First-principles data

SiB₄P₃ (P4̄3m), spin-orbit: if heavy
functional: isotropic Eliashberg theory in r2SCAN
r2SCAN superconducting transition temperature from isotropic Eliashberg theory including any spin-orbit correction: 5.9 K